Calculated properties

Ti4MoC5 (R-3m)
functional: r²SCAN
volume: 10 Å³/atom

Au6GaSi (P-1, #2)
functional: r²SCAN
volume: 18 Å³/atom

Ba2MnPd3As4 (P-4m2, #115)
functional: r²SCAN
plasma frequency: 2.93 eV
rms Fermi velocity: 4.05 ×10⁵ m/s
resistivity times mean free path: 26.7 ×10⁻¹⁶ Ω m²
lowest plasma frequency: 1.17 eV
highest plasma frequency: 3.49 eV
resistivity times mean free path along best axis: 19.0 ×10⁻¹⁶ Ω m²

MnCr2TiSe6 (R3, #146)
functional: r²SCAN
energy of formation: -0.9 eV/atom

Cs2NpO2(SO4)2 (P2_1/c, #14)
functional: r²SCAN
magnetisation: 0.043 T

Cs2KPuI6 (Fm-3m, #225)
functional: HSE
computed least direct gap: 3.12 eV

LaY3B24 (Cmmm, #65)
functional: r²SCAN
electrons per atom (filled shells, La 5d): 1.6
band centre from the Fermi level (filled shells, La 5d): -5.27 eV
electrons per atom (filled shells, La 4f): 0.3
band centre from the Fermi level (filled shells, La 4f): -2.60 eV
electrons per atom (filled shells, Y 4d): 1.6
band centre from the Fermi level (filled shells, Y 4d): -4.44 eV

CmBS3 (Pna2_1, #33)
functional: r²SCAN
electron density of states mass: 5.1 m_e
effective density of conduction states at 300 K: 2.9e+20 per cm³
distance to the next conduction band of its spin: 0.00 eV
hole mass: 2.5 m_e
hole density of states mass: 5.0 m_e
effective density of valence states at 300 K: 2.8e+20 per cm³

Li2Mg3MnO6 (C2/m, #12)
functional: r²SCAN+U
volume: 9 Å³/atom

NbCuZn (P2_1/m, #11)
functional: r²SCAN
mean Bader basin volume (Nb): 16.3 Å³
mean Bader basin volume (Cu): 13.3 Å³
mean Bader basin volume (Zn): 13.8 Å³

CaMg2Zn3 (P63/mmc)
functional: r²SCAN
volume: 20 Å³/atom

RaCr2(P2O7)2 (P-1, #2)
functional: r²SCAN+U shifted to the HSE06 gap
refractive index at long wavelengths: 1.67
electronic permittivity: 2.79
refractive index at 589 nm: 1.69
birefringence at long wavelengths: 0.031
birefringence at 589 nm: 0.033
Abbe number: 54